Calculated properties

The etch step (*O)SiF3 + HF(g) → *OH + SiF4(g) (HF breaking the last Si-O back bond; once the site has reacted with 2 HF) on OH-terminated a-SiO2, 4.1 OH/nm² (at a site where one Si atom starts bonded to F at 1.56, F at 1.57, F at 1.57, O at 1.60 Å, 1.45 nm² cell) was studied in ωB97M-V//r²SCAN+rVV10 with a CCSD(T) cluster correction (remark: r2SCAN+rVV10 missed its lab check on barriers; a lower path may exist; one patch of a glass that a learned potential made; one site of one small amorphous model; the surface is metastable, as it has a lower form), where its intrinsic barrier from the adsorbed state equals 1.40 eV, its energy of the transition state relative to the isolated reactants equals 0.97 eV and its Ea,rev (from the adsorbed products) equals 1.27 eV.
the reaction Cu(acac)* → Cu(CH3C(O)CHC(CH2)O)* + H* on Al-terminated θ-CuAl2(001) (acac: acetylacetonate) was studied in rev-vdW-DF2 (remark: this method missed its lab check; the surface itself rearranges), where its activation energy (Ea) relative to the adsorbed reactant state equals 1.42 eV.
Substitutional Mo on the W site at the 1/2⟨111⟩ edge dislocation in cubic W in Im-3m (Burgers vector 1/2⟨111⟩, line along ⟨112⟩, glide plane (110), one defect per 7.7 Å of line) was studied in DFT (PBEsol), where its nearest-neighbor distance of Mo at the dislocation core equals 2.45 Å, its Löwdin charge on Mo at the dislocation core equals 0.09 e, its lowest-energy site to core center distance equals 1.6 Å and its excess Voronoi volume of the lowest-energy site, evaluated in the undecorated dislocation core equals -2.9 %.
Within LAK, orthorhombic GaPtLa in Pnma (r2SCAN structure, axes b < a < c) is found to have a G/A (ballistic) across (111) of 0.337 ×10¹⁵ S/m².
Within scalar-relativistic LDA, an isolated pair of neutral Se and Pb atoms (lowest electronic state found, head-on collision, by centre-of-mass energy) (remark: not checked against measurements; lacks spin-orbit coupling, which matters here) is found to have an internuclear separation at closest approach for E = 1 eV of 1.824 Å, an internuclear separation at closest approach for E = 3 eV of 1.770 Å, an internuclear separation at closest approach for E = 10 eV of 1.642 Å, an internuclear separation at closest approach for E = 30 eV of 1.449 Å and an internuclear separation at closest approach for E = 100 eV of 1.187 Å.
Ga,F-codoped t-ZrO2 (P42/nmc) with 6.25% Ga on the cation sublattice and 3.12% F on the anion sublattice (stress-free, one quasi-random Zr30Ga2O62F2 cell) was studied in DFT (r2SCAN) (remark: the same calculation in r2SCAN+rVV10 missed its lab check), where its εr^S (static, mean) equals 44.6, its lowest principal clamped static permittivity ε^S equals 17.5, its intermediate principal value of the clamped static dielectric tensor equals 36.0 and its ε_max^S (static, largest principal value) equals 80.2.
Within rev-vdW-DF2, the reaction CHOH* → COH* + H* on Rh(111) (remark: this method missed its lab check) is found to have an activation energy (Ea) relative to the adsorbed reactant state of 0.03 eV.
An In atom (neighbours O at 2.10, 2.11, 2.11 and 2.22 Å; H at 1.97 Å; nearest metal In at 3.24 Å; 1.97 Å from the defect) at an O vacancy holding one H (charge -1; as H on metal; the missing O was bonded to 3 In; nearest metals In at 2.1 Å, In at 2.2 Å, In at 2.4 Å, Ga at 2.9 Å and In at 3.5 Å) in amorphous In-Ga-Zn oxide (In:Ga:Zn = 10:1:1) was studied in DFT (r2SCAN) (remark: such values missed their lab check, which had only other elements; a learned potential made the glass; it may ionize in a larger cell; metals trap two of the electrons, and in HSE06 such forms are almost never as stable as charge +1; includes a lasting rearrangement of the glass; the sign means little, as η is near 1), where its nuclear quadrupole interaction constant C_Q(¹¹⁵In) equals 253 MHz and its quadrupole asymmetry parameter η equals 0.91.